Task: estimate the MACE-MPA-0+D3(BJ) (machine-learned potential) result for Ag1 Ca1 Cl1 Se1 in R-3m (+3% (0001) biaxial strain) (remark: without LO-TO splitting).
Answer: maximum zone-center phonon frequency (no LO-TO splitting) 241 cm-1

Q: What does revPBE0 give for Ga2BNP2 in Cm?
A: The calculated band gap Eg is 1.73 eV.

Task: estimate the r²SCAN result for Cu3 Ti1 in Pmmn (uniaxial [100] strain of -1.5%).
Answer: a-axis length 4.206 Å, length of lattice vector b 5.418 Å, c 4.389 Å, theoretical density 7.918 g/cc, average nearest-neighbor distance ⟨dNN⟩ 2.521 Å and d_min(Ti–first shell) 2.562 Å

Q: What does rSCAN give for Mg3 Mn1 Se2 Te2 in R3m (remark: not the ground state; doubtful: it includes the strain energy of another functional's geometry)?
A: The enthalpy of formation is -1.11 eV per atom.

Q: What does r²SCAN give for Ti2CuAl2 in I4mm?
A: The a-axis length is 2.845 Å, the c is 18.50 Å, the theoretical density is 4.732 g/cc, the average nearest-neighbor distance ⟨dNN⟩ is 2.673 Å and the average distance from Cu to its 12 nearest neighbors is 2.692 Å.

Q: What does r²SCAN give for B1 S3 Y1 in C2/m (remark: without LO-TO splitting)?
A: The maximum zone-center phonon frequency (no LO-TO splitting) is 680 cm-1.

Task: estimate the GGA-PBEsol result for C4 Ge3 Ti1 in P3m1.
Answer: lowest zone-center optical phonon frequency (negative if imaginary) 97.89 cm-1, ε∞ (isotropic average) 10.60 and zero-frequency electronic refractive index (directional average) 3.255

Q: What does HSE give for B1 Bi1 Si2 in I-42d?
A: The density of electronic states g(E) within roughly 0.2 eV on either side of the Fermi level is 0.062 states/eV per atom.

Task: estimate the PET-OMat-S (machine-learned potential) result for Cd3 Hg1 S6 Zn2 in P3m1.
Answer: K0 56 GPa

Q: What does GGA-PBEsol give for Ac1 Cu1 O6 Te1 in P312?
A: The V/N is 13.8 Å3/atom.

Q: What does r²SCAN+SOC give for Al1 N3 P1 Sb3 in P3m1 (at the lattice parameters of In3AlN3P)?
A: The density of electronic states g(E) within roughly 0.2 eV on either side of the Fermi level is 0.321 states/eV per atom.

Task: estimate the r²SCAN+SOC result for Br2 Cl1 In2 Rb1 in I4/mmm.
Answer: V/N 36.4 Å3/atom

Q: What does GGA-PBEsol give for Ag1 Ni2 Ru3 in P3m1?
A: The net spin moment is 0.10 Bohr magnetons per atom.

Q: What does GGA-PBEsol give for Ge1 O1 Ti2 in R-3m (remark: doubtful)?
A: The Drude ħω_p (c-axis component) is 3.385 eV.

Q: What does r²SCAN+SOC give for Al1 As1 Ga4 N4 in Imm2?
A: The density of electronic states g(E) within roughly 0.2 eV on either side of the Fermi level is 0.065 states/eV per atom.

Q: What does r²SCAN give for ZnInGaTe4 in I-4?
A: The hole effective mass (harmonic mean over directions) is 0.243 m_e.